First-principles data

* Al3Sc (Pm-3m), Ge diffusing by the vacancy mechanism, substitutional on the Al site, paired with V_Al: optB86b-vdW on r2SCAN geometries (remark: the same calculation in r2SCAN missed its lab check) activation energy of diffusion at a fixed vacancy concentration 0.83 eV
* amorphous indium gallium zinc oxide with an atomic ratio of In:Ga:Zn = 1:3:6, Ga atom (neighbours O at 1.89, 1.90, 1.94 and 2.08 Å; H at 1.64 Å; nearest metal Zn at 2.76 Å; 1.64 Å from the defect) at interstitial H (charge -1; as H on metal; nearest metals Ga at 1.6 Å, Zn at 1.9 Å, Ga at 2.5 Å, Zn at 3.2 Å and Zn at 3.5 Å): HSE06 ΔSCF on r2SCAN geometries (remark: not checked against measurements; a learned potential made the glass; usually not the lowest form at this charge; without the cell's charged background, about 0.2 eV higher per unit of positive charge) Ga 2p core-level binding energy shift relative to the Ga average in the defect-free film -0.54 eV
* HCOO/Pt(111), periodic surface cell of 1.29 square nanometres: r2SCAN+rVV10//rev-vdW-DF2 (remark: may be too high, as it was run without spin) mean formation energy per adsorbate at 0.8 per nm², referenced to H2O(g), CH4(g) and H2(g) 1.74 eV, mean formation energy per adsorbate at 2.3 per nm², referenced to H2O(g), CH4(g) and H2(g) 1.70 eV, mean formation energy per adsorbate at 3.9 per nm², referenced to H2O(g), CH4(g) and H2(g) 1.71 eV, mean formation energy per adsorbate at 4.7 per nm², referenced to H2O(g), CH4(g) and H2(g) 1.70 eV, mean formation energy per adsorbate at 6.2 per nm², referenced to H2O(g), CH4(g) and H2(g) 1.71 eV, mean formation energy per adsorbate at 7.0 per nm², referenced to H2O(g), CH4(g) and H2(g) 1.71 eV
* gas-phase dissociative electron attachment e⁻ + SnMe3(NEt2) → SnMe3⁻ + NEt2: ωB97M-V//ωB97X-D3(BJ) (remark: not checked against measurements) thermochemical threshold at 0 K 1.14 eV
* the aqueous cleavage of the Si-N bond of Si(NHSiH3)(OH)2-NHSiH3 (a cluster model of silicon nitride) by HF, 3 further explicit waters, etchant at 1 mol/L, an alternative to the lowest path found, associative path: r2SCAN-D4/SMD//B3LYP-D4 (remark: this method missed its lab check; ωB97M-V's Si-N barriers are far below those from measured etch rates) Gibbs free energy barrier at 25 °C (largest rise from the reactants or any preceding minimum) 49.1 kJ mol⁻¹
* amorphous Ga-Zn-O with Ga:Zn = 1:1, Ga atom (bonded to 4 O at 1.81 to 1.88 Å), quenched, defect-free, sample ID 2: r2SCAN with semicore states (remark: such values missed their lab check; a learned potential made the glass) ⁷¹Ga quadrupole coupling C_Q (eQV_zz/h) 15.4 MHz
* m-ZrO2 (100) slab in vacuum (P21/c, 6 cation layers), after adsorption of 2 H2O per 28 Å² on each of the two surfaces: r2SCAN+rVV10 (remark: not checked against measurements) mean metal–ligand bond distance ⟨d⟩ in metal layer 1 numbered from the surface and averaged over the two faces 2.148 angstrom, mean metal–ligand bond distance ⟨d⟩ in metal layer 2 numbered from the surface and averaged over the two faces 2.141 angstrom, mean metal–ligand bond distance ⟨d⟩ in metal layer 3 numbered from the surface and averaged over the two faces 2.143 angstrom
* wurtzite Zn0.67Mg0.33O doped with 8.33% Be on the cation sites, σ = 0, Zn28Mg16Be4O48 SQS (one configuration), lowest path found for P reversal of 48 f.u., no constraint on the path: HSE06 on r2SCAN+rVV10 geometries calculated band gap Eg (at the transition state) 3.52 eV
* thermal ALD of IrSi on Si-terminated IrSi(011) (axes b < a < c) from Ir(C2H4)2Cp, then SiCl4, then H2, doses: 10 Pa for 2 s then 100 Pa for 10 s then 100 Pa for 10 s, with 5 s purges: a mean-field microkinetic model on optB88-vdW//rev-vdW-DF2 (worse than guessing on published processes) (remark: this model missed its lab check; growth from the precursor alone may be false; the model has no sink for the precursor's carbon, so any that stays limits growth; self-limited growth, off the film's composition) net Ir GPC at 300 °C 3.2 atoms/nm², net Si GPC at 300 °C 0.23 atoms/nm²
* short-circuited Ru(0001)/Hf0.5Zr0.5O2(111)/Ru(0001) capacitor with a polar Pca2_1 film, 6 cation planes thick, ordered alloy, hcp Ru strained to fit the film, abrupt single-domain model, polarization counted from cubic fluorite, with 1/2 O removed and 1/2 F added for each outermost cation at its top interface, polarized away from the top interface, at the interface that the polarization points toward: r2SCAN+rVV10 (remark: not checked against measurements) number of contacts from film Hf to electrode Ru, normalized by interface area 13.3 per nm², smallest interatomic separation between film-side Hf and electrode-side Ru 2.97 angstrom, average Hf(film)–Ru(electrode) contact distance 3.28 angstrom
* BPSG oxide with atomic ratios B/Si = 3/14 and P/Si = 2/14 (simulation cell Si28B6P4O75), reaction B-O + HCl → B-Cl + H-O of one molecule with one B-O bond, in the reaction product of one representative 1.35 Å bond between the attacked B, bound to 3 O, and the leaving O, bridging 1 B and 1 Si at 142°: r2SCAN+rVV10 (remark: the glass is a bond-switching model) interatomic distance from the attacked B center to the leaving-group O 2.61 angstrom, internuclear distance r between the attacked boron and the chlorine of the attacking molecule 1.76 angstrom, Cl–H distance (Cl from the molecule, H the transferred atom) 3.76 angstrom, distance between the leaving O and the transferred H 0.97 angstrom
* amorphous InGaZnO4 of low density (5.24 g/cm³), O atom (bonded to 2 In and 1 Zn; to 2 In and 2 Zn without the defect; 3.75 Å from the defect) at an O vacancy (charge +2; the missing O was bonded to 2 In and 2 Zn; nearest metals Zn at 2.3 Å, In at 2.5 Å, Zn at 3.1 Å, Ga at 3.3 Å and In at 3.3 Å): DFT-r2SCAN (remark: not checked against measurements; a learned potential made the glass; without the cell's charged background, about 0.2 eV higher per unit of positive charge; with the core hole its sign may differ) O 1s XPS binding energy shift (initial-state approximation) referenced to the mean of all O sites in the defect-free film 0.24 eV, initial-state ΔBE(O 1s) vs. the same atom without the defect -0.25 eV